Computed values

## Co8In (I4/mmm)
r2SCAN meta-GGA results
magnetization M: 1.6 μ_B/atom

## BiCsI6Pb (P312)
HSE06 hybrid DFT results
calculated min. direct gap: 3.27 eV
calculated band gap with SOC: 2.14 eV
calculated direct band gap with SOC: 2.24 eV

## C4H14F6N2O6P2U2 (P21/c)
r2SCAN+rVV10 results
site-projected magnetic moment of U: 1.65 μ_B

## NbPbS2 (P63/mmc)
r2SCAN meta-GGA results
Pb-6s N(EF) per eV per Pb atom: 0.066
Pb-6p N(EF) per eV per Pb atom: 0.26
Nb-4d N(EF) per eV per Nb atom: 0.67
S-3p N(EF) per eV per S atom: 0.084

## Rh4Ti2Zn3 (P-3m1)
r2SCAN meta-GGA results
mean interband ε″ (800–2500 nm): 31

## As4Ir3MgSr2 (P-4m2)
r2SCAN meta-GGA results
Sr-4d N(EF) per eV per Sr atom: 0.30
Ir-5d N(EF) per eV per Ir atom: 0.73
As-4s N(EF) per eV per As atom: 0.046
As-4p N(EF) per eV per As atom: 0.35

## C10H17NO (P-1)
r2SCAN+rVV10 results
me*: 9.40 m0

## C12H15ClO3 (P21)
r2SCAN+rVV10 shifted to the HSE06 gap results
RI at 589 nm (6° from the c axis): 1.66
refractive index (589 nm, nearly ⊥ bc plane): 1.68
n (E ∥ b, λ = 589 nm): 1.71